alpha-quartz silica in P3<sub>2</sub>21, complex formed by a substitutional gallium impurity at the silicon site and a substitutional sulfur impurity at the oxygen site (Ga<sub>Si</sub>–S<sub>O</sub>), charge +2, spin 1/2, about C1 symmetry, nucleus: S with 1 O at 1.58 Å and 1 Si at 2.35 Å, part of the defect and with the most spin by HSE06 (remark: the isotropic part lacks core polarization) -> principal ³³S hyperfine value (smallest in size) -40.7 MHz, principal ³³S hyperfine value (middle in size) -47.1 MHz, principal ³³S hyperfine value (largest in size) 196 MHz
MgO in Fm-3m, S on O's site, charge +1, spin 1/2, about D2h symmetry, nucleus: S with 6 Mg at 2.31 to 2.33 Å, part of the defect and with the most spin by HSE06 (remark: the isotropic part lacks core polarization) -> principal ³³S hyperfine value (smallest in size) -49.7 MHz, principal ³³S hyperfine value (middle in size) -50.1 MHz, principal ³³S hyperfine value (largest in size) 117 MHz